DFT results

r2SCAN+rVV10 predicts that TlGeTe<sub>2</sub> (space group I4/mcm, No. 140) has an energy of formation of -0.18 eV/atom. r²SCAN predicts that ZrNb2C3 (space group P63/mmc) has an energy of formation of -0.68 eV/atom.